## clean (110) surface of RuAl, intact adsorbed COS, surface concentration Γ = 1.00 nm⁻²
r2SCAN on r2SCAN+rVV10 geometries results
remark: at best metastable, as a reacted form is lower
work function with the adsorbate: 5.01 eV